Mg$_{12}$AsTe$_{10}$Br (No. 111)
functional: r2SCAN+rVV10
bulk modulus: 38 GPa

Fe$_3$Au$_2$Al$_2$ (No. 139)
functional: DFT (r2SCAN)
bulk modulus: 149 GPa

Mg3TiNi2 (Fd-3m)
functional: DFT (r2SCAN)
bulk modulus: 86 GPa

LaCo$_2$Al$_9$ (No. 191)
functional: DFT (r2SCAN)
bulk modulus: 85 GPa

MnIn23As7TeSe24 (Cm)
functional: r2SCAN+rVV10
bulk modulus: 32 GPa

CaVO$_2$ (No. 166)
functional: r2SCAN+U
bulk modulus: 148 GPa

La$_3$MgN (No. 221)
functional: r2SCAN+rVV10
bulk modulus: 60 GPa

NbMo$_3$Co$_4$Si$_4$ (No. 1)
functional: DFT (r2SCAN)
bulk modulus: 267 GPa

Li$_2$CaLuMgAlN$_4$ (No. 11)
functional: DFT (r2SCAN)
bulk modulus: 126 GPa

MnAl$_2$O$_5$ (No. 15)
functional: DFT (r2SCAN)
bulk modulus: 233 GPa

Zr$_8$Ga$_3$Ge$_{11}$BiTe (No. 38)
functional: DFT (r2SCAN)
bulk modulus: 107 GPa

K2VSbSeS4 (Pnma)
functional: r2SCAN+rVV10
bulk modulus: 16 GPa

RaIrGa4 (Pmma)
functional: DFT (PBEsol)
bulk modulus: 62 GPa

Be$_2$MnN$_2$ (No. 164)
functional: DFT (r2SCAN)
bulk modulus: 202 GPa

Ni$_{11}$Mn$_3$O$_{16}$ (No. 12)
functional: r2SCAN+U
bulk modulus: 181 GPa

InTaF8 (Cmmm)
functional: r2SCAN+rVV10
bulk modulus: 50 GPa

Cu$_{17}$Au$_5$Bi$_2$ (No. 139)
functional: DFT (r2SCAN)
bulk modulus: 81 GPa

Sr4HfO6 (R-3c)
functional: DFT (r2SCAN)
bulk modulus: 97 GPa

K$_3$Si$_2$C$_{12}$ (No. 164)
functional: DFT (r2SCAN)
bulk modulus: 87 GPa

Cs2NiTe2S (P1)
functional: r2SCAN+rVV10
bulk modulus: 21 GPa

Be$_2$GeSiP$_4$ (No. 121)
functional: r2SCAN+rVV10
bulk modulus: 99 GPa

Lu2Hf3N6 (C2/m)
functional: DFT (PBEsol)
bulk modulus: 191 GPa

CoIr$_3$Be$_4$ (No. 229)
functional: DFT (r2SCAN)
bulk modulus: 235 GPa

Co4ZnAl3 (Im-3m)
functional: DFT (r2SCAN)
bulk modulus: 196 GPa